Compound	Symmetry	Case	Theory	N↑ − N↓ in the atom's Voronoi cell [electrons]
α-quartz SiO2	P3221	C on Si's site next to interstitial O, charge +1, spin 1/2, about C1 symmetry, nucleus: Si with 4 O at 1.61 to 1.62 Å, 3.75 Å from the atom with the most spin	hybrid DFT (HSE06)	0.000